Calculated properties

Compound  Symmetry  System  Theory  Remark  Result
Al3 N4 Y1  Cm, monoclinic  Sb(Al) center, ordered-alloy cell, site 2a, N coordination number 4, mean interatomic distance to these N atoms 1.96 Å  r2SCAN with HSE06 band edges  a charge may not be stable; such peaks were too low in GaN  emission peak if radiative (hole capture at charge +1) 0.69 eV
a single Cu adatom on Ir(111) with a quarter monolayer of C  -  -  RPBE  not checked against measurements; the added element's arrangement is assumed  hopping diffusion barrier in the easiest direction 0.761 eV
gaseous AsCl2Br  -  name: bromodichloroarsine  ωB97M-V//ωB97X-D3(BJ)  -  vertical ionization energy 10.48 eV
monoclinic HfO2  P21/c  Te on O's site, on the O site with 3 Hf neighbours at a mean 2.08 Å, net spin 0 μB at charge 0 and 1 μB at charge -1  HISS  the host also self-traps holes; such values missed their lab check  vertical emission energy if radiative (hole capture at charge -1) 5.09 eV
(110) surface of MgF2  -  reaction Mg(hfac)2* → Mg vacancy + Mg(hfac)2(g) at a top Mg atom (originally bonded to 5 F), surface area of 1.58 nm² per cell  RPBE//r2SCAN+rVV10  not checked against measurements; a state may be metastable  desorption energy of the etch product 0.32 eV
CH2 adsorbed on a bare TiSi2 (C54) (001) slab  -  adsorbed without dissociation, 0.64/nm²  r2SCAN+rVV10  not checked against measurements; the thin slab distorts; the surface is metastable, as it has a lower form  adsorption energy (negative if bound) -4.54 eV
one N2 molecule on free-standing monolayer h-BN with a ten-atom hole (two fused rings) whose 8 rim atoms each carry one H  -  the relaxed defect's two sides differ, and one is called the upper, in its physisorption well on the upper side  r2SCAN+rVV10  -  N-N bond length in the molecule 1.099 Å; largest displacement of an atom of the sheet 0.24 Å; net spin moment 0.00 μB
the gas-phase dissociation IrOCl3⁺ → IrCl3⁺ + O  -  -  ωB97M-V//ωB97X-D3(BJ)  not checked against measurements; a ground state's spin is unsure  dissociation energy at 0 K 3.12 eV
β-Si3N4(0001) bearing 6.0 NH2 groups and 6.0 NH groups per nm²  -  reaction N-SiH3* + H → N-SiH2* + H2 (hydrogen abstraction by a radical; following N-H* + SiH3(NiPr2) → N-SiH3* + HNiPr2; the grafted Si is bonded to one NH of the surface), A = 1.50 nm² per surface cell  rev-vdW-DF2//r2SCAN+rVV10  not checked against measurements  reaction energy (from the separated reactants to the separated products) -0.87 eV; reaction energy (from the separated reactants to the adsorbed products, before desorption) -0.92 eV; desorption energy of the gaseous product 0.05 eV
amorphous form of In2O3  -  O atom (bonded to 3 In at 2.12 to 2.15 Å), undefected host, quenched structure no. 2  r2SCAN with semicore states  such values missed their lab check; a learned potential made the glass  quadrupole coupling C_Q of ¹⁷O 4.61 MHz
near-interface oxygen vacancy in a-ZrO2/a-SiO2  -  at a depth of 3.1 Å in amorphous SiO2 from interface 1, 2-fold coordinated by Si  DFT-HSE06  one site in one model; this method missed its lab check  transition level above valence band of amorphous ZrO2 (+2/0) 2.85 eV; transition level below conduction band of amorphous ZrO2 (+2/0) 2.21 eV; transition level above valence band of amorphous SiO2 (+2/0) 3.61 eV; transition level below conduction band of amorphous SiO2 (+2/0) 3.87 eV
a-Al2O3 slab with 7.2 surface OH per nm²  -  reaction MoCl5 → MoCl4* + Cl* at a full inhibitor layer of 1,2,4-triazole (bound by triazole + OH* → C2H2N3* + H2O; 2.7 per nm²), surface cell area 1.11 nm², p = 10 Pa  transition-state theory on r2SCAN+rVV10  not checked against measurements; from a constrained structure, not a true saddle; one patch of a glass that a learned potential made; the slab has a lower form; the top may be a constrained point on the way into the layer; with estimated vibrations  log10 of the prefactor of the reaction from the adsorbed state in s⁻¹ (400 °C) 11.6; log10 of the rate constant of the reaction from the adsorbed state in s⁻¹ (400 °C) 3.2